Calculated properties

At the DFT-r2SCAN level, B in an interstitial position in InAlP$_{2}$ (indium aluminum phosphide) in P-4m2 (remark: the spin is unsure; a lower state may be missing) shows a m$_{loc}$(B), q = -2, PAW-sphere projection of 0.02 μB.